Computed values

r2SCAN+rVV10 shifted to the HSE06 gap run on rhombohedral RaGa2Br6 [R3] finished: photon energy at which the direct absorption coefficient reaches 1 μm⁻¹ = 4.22 eV, theoretical absorption onset relative to the band gap = 0.01 eV, photon energy at which the direct absorption coefficient reaches 10 μm⁻¹ = 4.43 eV, direct absorption coefficient at 589 nm = 0.00 per μm, photovoltaic efficiency limit of a 0.5 μm film from direct optical transitions = 0.0 %